Calculated properties

compound; method; crystal density [g cm⁻³]; crystal binding energy relative to isolated atoms [eV/atom]; N(EF) [per eV per atom]
cubic perovskite potassium trifluorocuprate(II); r2SCAN; 4.12; 3.85; 0.191